Computed values

crystal; system; method; remark; metastable transition level above valence band (0/-1) [eV]; metastable transition level below conduction band (0/-1) [eV]
rutile (titanium dioxide); pair made of a Mg-on-Ti substitution and a Mg-on-Ti substitution (Mg_Ti–Mg_Ti); hybrid DFT (HSE06); "sensitive to the host's soft mode; the host may rearrange around Mg_Ti–Mg_Ti(0)"; 0.80; 2.58